formula	space group	functional	result
triclinic C44H24N4	#2	r²SCAN+rVV10 shifted to the HSE06 gap	refractive index at 589 nm (at 38° from a) 1.44; refractive index at 589 nm (nearly perpendicular to the ab plane) 2.05; refractive index at 589 nm (at 41° from b) 3.39
triclinic Sc4Ti3O12	#1	r²SCAN	electrons per atom (filled shells, Sc 3d) 1.2; band centre from the valence band top (filled shells, Sc 3d) -2.65 eV; electrons per atom (filled shells, Ti 3d) 1.9; band centre from the valence band top (filled shells, Ti 3d) -3.06 eV; electrons per atom (filled shells, O 2p) 4.9; band centre from the valence band top (filled shells, O 2p) -2.20 eV
orthorhombic NaTl2HgCl5	#36	r²SCAN+rVV10	volume 27.1 Å³ per atom
rhombohedral AgInF6	#148	r²SCAN	formation energy -1.94 eV per atom
C12H6N4	P21/c	r²SCAN+rVV10	electrons per atom (filled shells, C 2p) 2.7; band centre from the valence band top (filled shells, C 2p) -4.68 eV; electrons per atom (filled shells, H 1s) 0.7; band centre from the valence band top (filled shells, H 1s) -5.47 eV; electrons per atom (filled shells, N 2p) 3.5; band centre from the valence band top (filled shells, N 2p) -2.86 eV
tetragonal Ba5Y8Ni4O21	#87	HSE	sizes of the largest moments within atomic spheres (Ni) 1.63 μB
Ba2Pt3CuGe4	P-4m2	r²SCAN	plasma frequency 4.30 eV; rms Fermi velocity 5.37 ×10⁵ m/s; resistivity times mean free path 15.3 ×10⁻¹⁶ Ω m²; lowest plasma frequency 3.25 eV; highest plasma frequency 4.74 eV; resistivity times mean free path along best axis 12.3 ×10⁻¹⁶ Ω m²
rhombohedral Ca3ScAl8	#160	r²SCAN	bulk modulus 68 GPa
cubic CuAl	#198	r²SCAN	mean Bader charge (Cu) -1.42 e; mean Bader charge (Al) 1.42 e
tetragonal Ti3Sn	#139	r²SCAN	field gradient Vzz (Sn) 2.13 ×10²¹ V/m²; field gradient's asymmetry (Sn) 0.20
Ca2CrTiO6	P21/c	HSE	theoretical least direct gap 2.37 eV
Y3NiGa2Al3	P-62m	r²SCAN	nearest neighbours (Ni–Al) 2.65 Å; nearest neighbours (Ga–Al) 2.73 Å; nearest neighbours (Y–Ni) 2.82 Å
tetragonal Cr4Rh5Ir4	#87	r²SCAN	electrons per atom (filled shells, Cr 3d) 4.9; band centre from the Fermi level (filled shells, Cr 3d) -2.17 eV; electrons per atom (filled shells, Rh 4d) 8.2; band centre from the Fermi level (filled shells, Rh 4d) -3.15 eV; electrons per atom (filled shells, Ir 5d) 7.9; band centre from the Fermi level (filled shells, Ir 5d) -3.52 eV
MgZrSb2	P-3m1	r²SCAN+rVV10	electrons per atom (filled shells, Zr 4d) 3.0; band centre from the Fermi level (filled shells, Zr 4d) -2.52 eV; electrons per atom (filled shells, Sb 5s) 1.7; band centre from the Fermi level (filled shells, Sb 5s) -9.52 eV; electrons per atom (filled shells, Sb 5p) 4.1; band centre from the Fermi level (filled shells, Sb 5p) -2.72 eV
tetragonal K2MoOCl5 (potassium oxopentachloromolybdate(V))	#107	r²SCAN+U+rVV10 shifted to the HSE06 gap	onset of direct absorption at 1 per μm 3.08 eV; theoretical onset above band gap 0.08 eV; onset of direct absorption at 10 per μm 3.39 eV; direct absorption at 589 nm 0.00 per μm; efficiency of an ideal solar cell 0.5 μm thick by direct absorption 3.6 %
monoclinic Hf2NiPdSn2	#6	r²SCAN	formation energy -0.71 eV per atom
triclinic TaMo4Se10	#1	r²SCAN+rVV10	elastic constant (C45) -3.1 GPa; elastic constant (C46) 1.9 GPa; elastic constant (C56) -12.8 GPa
cubic LiCu3HfSe4	#215	r²SCAN	nearest neighbours (Cu–Se) 2.50 Å; nearest neighbours (Hf–Se) 2.50 Å; nearest neighbours (Li–Se) 2.52 Å
LaInAs	P4/nmm	r²SCAN+rVV10	colour CIELAB (L*) 64; colour CIELAB (a*) -2; colour CIELAB (b*) -3; colour CIELAB (C*) 4
tetragonal Sc2ZrCuO	#123	r²SCAN	colour CIELAB (L*) 76; colour CIELAB (a*) 2; colour CIELAB (b*) -5; colour CIELAB (C*) 5
orthorhombic Zr3Co2Ir	#65	r²SCAN	plasma frequency 4.31 eV; rms Fermi velocity 4.44 ×10⁵ m/s; resistivity times mean free path 12.7 ×10⁻¹⁶ Ω m²; lowest plasma frequency 3.64 eV; highest plasma frequency 4.92 eV; resistivity times mean free path along best axis 9.84 ×10⁻¹⁶ Ω m²
cubic FrHgF3	#221	r²SCAN shifted to the HSE06 gap	refractive index at long wavelengths 1.72; electronic permittivity 2.94; refractive index at 589 nm 1.75; onset of direct absorption at 1 per μm 4.42 eV; theoretical onset above band gap 2.06 eV; onset of direct absorption at 10 per μm 5.24 eV
triclinic SrCuMg(PO4)2	#2	r²SCAN	volume 11.6 Å³ per atom
Y8Ge5Te	I-4	r²SCAN	nearest neighbours (Y–Ge) 2.87 Å; nearest neighbours (Y–Te) 3.06 Å